Simulation summary

| Formula | Symmetry | Case | Method | Remark | Result |
|---|---|---|---|---|---|
| reaction of IrCl(CO)₃ with HI to form IrI(CO)₃ and HCl in the gas phase | - | - | transition-state theory with Eckart tunneling on CCSD(T)//ωB97X-D3(BJ) | the same calculation in ωB97M-V missed its lab check on rates; its basis overbinds saddles with such heavy atoms, so the barrier is probably too low | log10 of the bimolecular rate constant in cm³/(molecule·s) at 100 °C (high-pressure limit) -16.9; log10 of the bimolecular rate constant in cm³/(molecule·s) at 200 °C (high-pressure limit) -16.2; log10 of the bimolecular rate constant in cm³/(molecule·s) at 300 °C (high-pressure limit) -15.7; log10 of the bimolecular rate constant in cm³/(molecule·s) at 400 °C (high-pressure limit) -15.3 |
| bare (10-10) β-Si₃N₄ | - | Si atom (bonded to 4 Cl) of intact adsorbed SiCl4, surface coverage 0.76 nm⁻² | r2SCAN+rVV10 | at best metastable, as a reacted form is lower | shortest Si–Cl bond length 1.98 angstrom; max. Si-Cl bond distance 2.14 angstrom; height z (z = 0 at the top heavy atom of the adsorbate-free surface) 3.5 angstrom |
| Ruddlesden-Popper Sr₅Ti₄O₁₃ with 1 Al_Ti + 1 Nb_Ti in a supercell of 2 formula units | - | minimum-energy arrangement found, unstressed, SG C2, Ruddlesden-Popper parent axes a ≤ b, single domain, T = 0 K, fixed strain | r2SCAN+rVV10 with PBEsol's Born charges and ε∞ | this method missed its lab check | smallest principal static dielectric constant εs,min 32.4; middle principal value of the diagonalised static permittivity tensor 135; largest principal component of the total (electronic + ionic) static dielectric tensor 138 |
| AlN | - | Mg_Al–C_N pair, charge -1, spin 1/2, about C3v symmetry, nucleus: N with 3 Al at 1.84 to 1.86 Å and 1 Mg at 2.01 Å, 3.34 Å from the atom with the most spin, mean of 3 alike | HSE06 | - | p-orbital spin population in the atom's PAW sphere 0.016 electrons |
| product complex of the gas-phase protolysis Pt(MeCp)(CH3)3 + CH3C(O)OH → Pt(CH3C(O)O)(CH3)3 + MeCpH | - | singlet; MeCpH: 1-methylcyclopentadiene | ωB97X-D3(BJ) | - | relative entropy at 298 K and 1 bar (vs. separated reactants) -192.4 J/(mol K); Hirshfeld fragment charge (first reactant) 0.29 e |
| Al(CH₃)₂ClI* dissociating to Al(CH₃)₂I* + Cl* on Al/Cu-terminated θ-CuAl₂(101) | - | - | RPBE//rev-vdW-DF2 | - | reaction barrier measured from the adsorbed reactant 0.36 eV |
| Ta₂C | P-3m1 | Oᵢ, preferred site, O from H₂O with H₂ evolution | PBEsol on rescaled r2SCAN geometries | not checked against measurements | energy of solution ΔE_sol (ZPE not included) 0.20 eV; zero-point-corrected dissolution energy (zero-point term from r²SCAN) -0.01 eV |
| amorphous phase of In-Ga-Zn-O with 1:4:1 cation stoichiometry | - | Ga atom (bonded to 5 O at 1.87 to 2.05 Å), melt-quench model no. 5, without defects | r2SCAN with semicore states | such values missed their lab check; a learned potential made the glass; the sign means little, as η is near 1 | C_Q (e²qQ/h) of ⁷¹Ga -5.9 MHz |
| the transition state of the gas-phase ligand exchange WF6 + In(CH3)3 → W(CH3)F5 + In(CH3)2F | - | singlet path | ωB97X-V | - | modulus of the imaginary frequency ω‡ 117 1/cm; Hirshfeld fragment charge (first reactant) -0.02 e |
| Hf segregant at the Σ3 (111)[1-10] STGB in bcc Mo | - | A = 0.69 nm² per solute | PBEsol | only its sign in r2SCAN was checked against measurements | Rice-Wang strengthening energy per solute atom (positive = strengthening, negative = embrittling), solute in its most stable site on either fracture surface -0.32 eV |
| H-saturated diamond(111) with a single H bonded to each surface C atom | - | ordered monolayer of the alkyne C20H38 (C-H* + R-C≡CH → C-CH=CHR*, R = octadecyl), 3.65 × 10¹⁴ molecules/cm², 1 per cell | rev-vdW-DF2 | this kind of calculation missed its lab check | film thickness from the topmost atom of the uncoated substrate to the topmost atom of the monolayer, ignoring hydrogen 17.4 angstrom |
| gaseous MoCl4(OH) | - | name: tetrachloro(hydroxo)molybdenum | binary-encounter-Bethe (BEB) theory on G0W0 levels//ωB97X-D3(BJ) | not checked against measurements | total electron-impact ionization cross section Q_ion(70 eV) 20.3 Å²; total electron-impact ionization cross section Q_ion(100 eV) 19.7 Å²; total electron-impact ionization cross section Q_ion(200 eV) 15.5 Å²; total electron-impact ionization cross section Q_ion(500 eV) 9.01 Å²; total electron-impact ionization cross section Q_ion(1000 eV) 5.44 Å² |
| Ge | - | Oᵢ–C_Ge pair, at the measured lattice, charge 0, Cs symmetry, local vibrational mode: the 3rd highest of 5 | r2SCAN | - | Δω_harm (¹²C→¹³C at defect C) -19.4 1/cm |
| dissociation step *(CH₃)₃CNH₂ → *CH₃C(CH₃)CH₃ + *NH₂ on the (100) facet of HfN terminated by both Hf and N | - | - | RPBE//rev-vdW-DF2 | not checked against measurements | reaction energy for separately adsorbed reactants and products -0.69 eV |
| MoBr₄* → MoBr₃* + Br* on Si-terminated tetragonal MoSi₂(112) with 16.9 preadsorbed Si atoms/nm² | - | A = 1.24 nm² | optB88-vdW//rev-vdW-DF2 | the same calculation in rev-vdW-DF2 missed its lab check on clean surfaces' barriers; the surface itself rearranges; the layer rearranges into a lower form than its reference; an adsorbed state may be short-lived; the layer has a lower arrangement that the search missed; the saddle has no imaginary mode on a rigid slab; counts from the reactant's rearranged layer | reaction barrier measured from the adsorbed reactant 0.17 eV |
| aqueous Si-C bond breaking by two HF etchant molecules in the Si(OSiH₃)(OH)₂-CH₃ cluster model of low-k carbon-doped oxide | - | associative mechanism, 3 additional explicit waters, preformed etchant complex at 1 mol/L | r2SCAN-D4/SMD//B3LYP-D4 | this method missed its lab check | overall free-energy barrier ΔG‡ (25 °C, largest climb from the reactants or any earlier minimum) 151.3 kJ/mol; log10(k_Eyring/s⁻¹) per bond at 25 °C with 1 mol/L pre-associated etchant -13.7 |
| bulk GaP (F-43m) in which 3.12% of the phosphorus sites are occupied by selenium (impurity density 7.7×10²⁰ cm⁻³) | - | neutral dopants in a periodic supercell, undoped r2SCAN lattice parameters, without SOC | HSE06 on r2SCAN geometries | this method missed its lab check | computed change in Eg on adding as many electrons to the undoped host in jellium -0.030 eV |
| otherwise clean InAs(001)-β2(2×4) | - | reaction CH3* → CH3(g) (desorption of a radical) at a surface In atom at the trench's edge, a neighbouring As bears nothing, 2.96 nm² cell | r2SCAN+rVV10 | - | In-C bond length before breaking 2.17 angstrom |
| cleavage of the Si–O bond of a Si(OH)₂-O unit in the ring cluster Si(OH)₂O(SiH₂O)₃ (modelling SiO₂) by HF in aqueous solution | - | 3 extra explicit H2O, [etchant] = 1 M, associative pathway | ωB97M-V/SMD//B3LYP-D4 | this method missed its lab check | ΔE_elec of the adduct intermediate Int3 vs. separated reactants -25.6 kJ/mol; electronic energy change from the isolated reactants to the fourth TS (cleavage of the silicon–oxygen bond) -23.3 kJ/mol |
| aqueous cleavage of the Ga-O bond of Ga(OH)2(H2O)-OSn(OH)3 (a cluster model of an oxide of In, Ga, Zn or Sn, such as IGZO or ITO) by H2O2 (keeping its O-O bond) | - | explicit solvation by 3 further H2O, 1 mol dm⁻³ etchant, mechanism in which the metal first coordinates the new ligand | ωB97M-V/SMD//B3LYP-D4 | this method missed its lab check; the metal has fewer neighbors than in many solids, so may react far more easily than its film; the metal may hold too few waters; ωB97M-V's barriers on metals are below measured ones; forms with a further bridge, which can be much lower, were left out | overall free-energy barrier ΔG‡ (25 °C, largest climb from the reactants or any earlier minimum) 44.7 kJ/mol; log10 of the Eyring rate constant per bond (s⁻¹) at 25 °C and 1 M etchant 5.0 |
| the reaction Si2H6* → 2 SiH3* on Si-terminated HfSi(210) (axes b < c < a) | - | - | r2SCAN+rVV10//rev-vdW-DF2 | not checked against measurements; an adsorbate has partly split | reaction energy for separately adsorbed reactants and products -0.13 eV |
| amorphous In-Ga-O with In:Ga = 1:5 | - | Ga atom (with a share of the trapped electrons; neighbours O at 1.90, 1.90 and 1.94 Å; nearest metal Ga at 2.66 Å; 1.47 Å from the defect) at an O vacancy (charge 0; the missing O was bonded to 1 In and 2 Ga; nearest metals Ga at 1.5 Å, Ga at 1.7 Å, In at 2.2 Å, Ga at 3.5 Å and Ga at 3.6 Å) | LAK ΔSCF on r2SCAN geometries | not checked against measurements; a learned potential made the glass | Ga 2p XPS binding energy shift vs. the mean over Ga atoms in the defect-free film -0.39 eV |
| amorphous In-Ga oxide (In:Ga = 3:1) | - | random O atom, defect-free | LAK with a full core hole on r2SCAN geometries | such values missed their lab check; a learned potential made the glass | 64-site average of the O K-shell photoabsorption threshold Eth (0.25 Mb crossing, 1 eV smearing, calibrated to the experimental ZnO peak position) 531.86 eV; 64-site minimum of the O K-shell photoabsorption threshold Eth (0.25 Mb crossing, 1 eV smearing, calibrated to the experimental ZnO peak position) 530.85 eV; upper end of the range of oxygen K-edge onsets across 64 sites (defined at 0.25 Mb, 1 eV spectral broadening, energy axis calibrated with the measured ZnO peak) 532.94 eV; O K-edge onset std. dev. (1σ, 64 sites) 0.44 eV; site-averaged oxygen K-edge X-ray absorption onset for the 12 atoms bound to 2 indium and 1 gallium (taken at 0.25 Mb after 1 eV broadening and calibration to the experimental peak of ZnO) 531.76 eV; site-averaged oxygen K-edge X-ray absorption onset for the 6 atoms bound to 2 indium and 2 gallium (taken at 0.25 Mb after 1 eV broadening and calibration to the experimental peak of ZnO) 532.32 eV |
| amorphous SiO_x network with stoichiometry x = 1.75 (represented by Si₄₀O₇₀) | - | reaction Si-Si + HCl → Si-Cl + H-Si of one molecule with one Si-Si bond, saddle point, typical Si–Si bond of 2.38 Å (attacked Si: 3 O, 1 Si, leaving Si: 3 O, 1 Si at 107°, 108°, 118° to the bond) | r2SCAN+rVV10 | the glass is a bond-switching model; other bonds change too | net Bader charge of the silicon atom under attack 3.01 e; q_Bader(leaving Si) 2.90 e; net atomic charge of the molecule's Cl from Bader analysis -0.55 e; net atomic charge of the transferred H from Bader analysis -0.52 e |
| gas-phase dissociative electron attachment e⁻ + P(NH2)(OtBu)2 → P(OtBu)2 + NH2⁻ | - | - | ωB97M-V//ωB97X-D3(BJ) | not checked against measurements | thermodynamic threshold energy at 0 K 2.97 eV |
| α-AlF3(01-12) with one added AlF3 unit | - | ligand transfer F* + TiCl4 → Cl* + TiFCl3, which hands Cl to the added Al atom (originally bonded to 5 F; already with 2 Cl in place of as many F), 1.92 nm² cell | ωB97M-V//r2SCAN+rVV10 | not checked against measurements; other bonds change too | reaction energy before product desorption, relative to the separated reactants -1.21 eV |
| As dangling bond with one As, one Ga and one In back-bond near the Al₂O₃/As-terminated In₀.₅Ga₀.₅As(001) interface | - | 1.4 Å into the In0.5Ga0.5As from interface 2, the lower As-terminated (001) face of In0.5Ga0.5As against Al2O3, total charge 0, reaction: As• + H2 → As-H + H | HSE06 | one path at one site in one model; the dangling bond's spin starts on another atom; not checked against measurements | ΔE of reaction, isolated reactants to isolated products 1.56 eV |
| amorphous In-Zn-O with In:Zn = 1:1 | - | In atom (bonded to 6 O; 3.41 Å from the defect) at interstitial H (charge -1; as a hydroxyl; nearest metals In at 2.6 Å, In at 2.7 Å, In at 3.2 Å, In at 3.2 Å and In at 3.4 Å) | r2SCAN | not checked against measurements; a learned potential made the glass; it may ionize in a larger cell; metals trap two of the electrons, and in HSE06 such forms are almost never as stable as charge +1; without the cell's charged background, about 0.2 eV higher per unit of positive charge; with the core hole its sign may differ | In 1s XPS binding energy shift (initial-state approximation) referenced to the mean of all In sites in the defect-free film -0.19 eV; defect-induced initial-state shift in the In 1s binding energy of the same atom -0.16 eV |
| heavily Ti-doped Si₃Ge (P-4m2) with 2.08% substitution on the Si sublattice (7.5×10²⁰ cm⁻³) | - | ordered alloy, periodic array of neutral dopants, site beside 2 Si and 2 Ge, at the undoped r2SCAN lattice, no spin-orbit coupling | TASK on r2SCAN geometries | the same calculation in HSE06 missed its lab check | computed doping-induced band gap change between the host-like band edges 0.190 eV |
| gaseous Si(OH)(OtBu)3 | - | name: tris(tert-butoxy)(hydroxy)silane | binary-encounter-Bethe (BEB) theory on G0W0 levels//ωB97X-D3(BJ) | not checked against measurements | electron energy at which the ionization cross section peaks 78 eV |
| the reaction WF6* + H* → WF5* + HF* on W(110) | - | - | harmonic transition-state theory on optB88-vdW//rev-vdW-DF2 | the same calculation in rev-vdW-DF2 missed its lab check on barriers; only an estimate, as no saddle converged; further bonds break past the saddle | 300 °C reverse rate constant per site at unit coverages, log10(k/s⁻¹) 4.2 |
| MoP | P-6m2 | Mgᵢ | r2SCAN | - | QTAIM atomic charge q(Mg) 1.54 e; atomic magnetic moment of magnesium 0 Bohr magnetons; relaxation volume 16.9 Å³; shortest Mg-P interatomic distance 2.17 angstrom; shortest Mg-Mo interatomic distance 2.53 angstrom |